{"compound": "monoclinic Rh2YLa", "space_group": "No. 6", "method": "MACE-MPA-0 (machine-learned potential)", "highest Γ-point phonon frequency of the simulation cell [cm^-1]": 150.3, "excess enthalpy over a mechanical mixture of Cmcm LaRh and Cmcm YRh [meV/atom]": 4.324}